According to r2SCAN+rVV10, PmNd$_2$Rb$_3$S$_6$ (C2/m) has an E$_f$ of -2.14 eV/atom. At the r²SCAN level, Am$_4$Se$_7$S (P1) shows an E$_f$ of -1.57 eV/atom. According to r2SCAN+U, NiCa$_2$TeO$_6$ (P2$_1$/c) has an E$_f$ of -2.24 eV/atom. According to r²SCAN, ReAg$_2$F$_7$ (C2/c) has an E$_f$ of -1.91 eV/atom. According to r²SCAN, Pu$_2$PaNa$_3$S$_6$ (C2/m) has an E$_f$ of -1.88 eV/atom. At the r²SCAN level, Al$_9$Rh$_3$Y$_2$ (C2/c) shows an E$_f$ of -0.89 eV/atom. At the r²SCAN level, Sc2TeSe (P63/mmc) shows an E$_f$ of -1.61 eV/atom. At the r²SCAN level, Au$_{11}$PdSr (C2/m) shows an E$_f$ of -0.24 eV/atom. At the r²SCAN level, Pt$_3$Ir (R-3m) shows an E$_f$ of 0.04 eV/atom. According to r²SCAN, PdRu$_2$Sc$_3$ (P4/mmm) has an E$_f$ of -0.77 eV/atom. According to r2SCAN+rVV10, NiY$_8$Te$_4$Se$_3$ (R-3m) has an E$_f$ of -1.63 eV/atom. According to r2SCAN+rVV10, MgAs2I8 (P-1) has an E$_f$ of -0.46 eV/atom. At the r²SCAN level, Rh2InSn2 (Pmmn) shows an E$_f$ of -0.43 eV/atom. According to r2SCAN+rVV10, AlH$_4$ (P-31m) has an E$_f$ of -0.02 eV/atom. At the r²SCAN level, MgPt6Zn (P4/mmm) shows an E$_f$ of -0.50 eV/atom. At the r²SCAN level, Ba3CaF8 (I4/mmm) shows an E$_f$ of -4.16 eV/atom. According to r²SCAN, Mg5NiPd2In2 (P4/mbm) has an E$_f$ of -0.30 eV/atom. At the r²SCAN level, Pd$_6$RhFe (P4/mmm) shows an E$_f$ of -0.04 eV/atom. At the r2SCAN+U level, UPbLi$_2$Cl$_8$ (P-1) shows an E$_f$ of -1.87 eV/atom. According to r2SCAN+rVV10, C$_{10}$H$_9$Cl$_2$N$_3$O$_5$ (P-1) has an E$_f$ of -0.41 eV/atom. According to r²SCAN, Pt8Ga2Ge (C2/m) has an E$_f$ of -0.39 eV/atom. According to r²SCAN, Y4BS3 (Cmmm) has an E$_f$ of -1.88 eV/atom. At the r²SCAN level, Fe$_5$Nb$_2$SiB$_2$ (P4/mbm) shows an E$_f$ of -0.30 eV/atom. According to r2SCAN+rVV10, Bi$_8$Cu$_3$Y$_4$ (P-4m2) has an E$_f$ of -0.54 eV/atom. At the r²SCAN level, Be$_2$CuNi$_3$ (P4/mmm) shows an E$_f$ of -0.30 eV/atom. According to r2SCAN+rVV10, PuSe$_2$I$_2$ (P-1) has an E$_f$ of -1.08 eV/atom. According to r2SCAN+U, PtCu$_2$Y$_2$Sr$_2$BaO$_{10}$ (Cm) has an E$_f$ of -2.50 eV/atom. At the r²SCAN level, AgRuP (P4/nmm) shows an E$_f$ of -0.36 eV/atom. According to r2SCAN+rVV10, Rb₂AsBr₅ (I4mm) has an E$_f$ of -1.25 eV/atom. According to r²SCAN, SnPtRhNi (F-43m) has an E$_f$ of -0.24 eV/atom. At the r²SCAN level, HfNpSr$_2$S$_6$ (P2$_1$/c) shows an E$_f$ of -2.10 eV/atom. At the r²SCAN level, TaMn2Pt8 (C2/m) shows an E$_f$ of -0.58 eV/atom.